the gas-phase reaction SiH2Cl2 → SiH2Cl + Cl by a collision-limit estimate on CCSD(T)//PBE0-D3(BJ) with Lindemann falloff (remark: not checked against measurements) → log10 of an upper bound on the rate constant in s⁻¹ (300 °C, in 100 Pa of N2) -26.3
hydroxylated m-HfO2(001) surface at a bridging OH coverage of 7.6 nm⁻², band of the antisymmetric C-H stretch of CH3 bonded to Si (6 modes per cell) at the reacting site after the step O-H* + SiMe3(NMe2) → O-SiMe3* + HNMe2, 1.1 nm² cell by rev-vdW-DF2 (remark: not checked against measurements; the product may have lower forms) → infrared intensity (per cell, field normal to the surface) 21 km/mol
added hydrogen atom in amorphous Pd80Si20, mean over cells, no tunneling by PBEsol + harmonic transition-state theory on rescaled r2SCAN geometries and vibrations (remark: the same calculation in r2SCAN missed its lab check on diffusion barriers; for H in metallic glasses such barriers are mostly above the measured ones; a learned potential made the glass; may be off by several orders of magnitude) → log10 of the diffusivity in m²/s (25 °C) -14.3, log10 of the diffusivity in m²/s (100 °C) -12.8, log10 of the diffusivity in m²/s (400 °C) -10.1
crystalline InGaZnO4 (R3m) containing 4.9×10²⁰ cm⁻³ of substitutional Sb on 4% of the Ga positions, crystal with Ga and Zn in separate layers, periodic array of neutral dopants, at the undoped r2SCAN lattice, site symmetry 3m by r2SCAN meta-GGA (remark: not checked against measurements) → mean nearest-neighbor distance of Sb 2.112 Å, shortest nearest-neighbor distance of Sb 2.098 Å, longest nearest-neighbor distance of Sb 2.143 Å, displacement of Sb from the lattice site 0.04 Å, mean nearest-neighbor distance of the replaced atom in the undoped host 1.932 Å
CaF2(111), top Ca atom (originally bonded to 7 F) carrying 2 acac (the surface has 2 F fewer), 1.52 nm² cell by r2SCAN+rVV10 (remark: crowded by its periodic images) → Bader charge of the Ca atom 1.70 e, total Bader charge of the ligands -1.70 e, outward displacement of the Ca atom 0.12 Å, length of the Ca atom's shortest bond to the surface 2.33 Å, number of the Ca atom's remaining bonds to the surface 6
Lu:ZrO2 in the antipolar Pbca phase, 18.8 cation% Lu, with compensating V_O on 4.69% of O sites, stress-free, one quasi-random Zr26Lu6O61 cell by r2SCAN+rVV10 (remark: a more distorted form of the stress-free antipolar phase is lower) → volume per cation site 34.27 Å³
diamond cubic Si (Fd-3m), Mn on Si's site, charge 0, spin 3/2, about C3v symmetry, nucleus: Mn with 4 Si at 2.42 to 2.48 Å, part of the defect and with the most spin by PBEsol on HSE06 geometries (remark: may be spin-contaminated) → net spin on the atom (in its Voronoi cell) 3.450 electrons
amorphous oxide with a metal composition of In:Ga:Zn = 2:1:3, H atom (neighbours Zn at 1.59 Å (which has 2 O), In at 2.33 Å (5 O); nearest O at 2.84 and 2.86 Å) at an O vacancy holding two H (charge +2; as one H on metal and a hydroxyl; the missing O was bonded to 1 In and 2 Zn; nearest metals Zn at 1.9 Å, In at 2.2 Å, Zn at 2.4 Å, In at 3.1 Å and Zn at 3.6 Å) by HSE06 on r2SCAN geometries (remark: such values missed their lab check, which had only other elements; a learned potential made the glass) → quadrupole coupling C_Q of ²H 0.064 MHz, field-gradient asymmetry η 0.10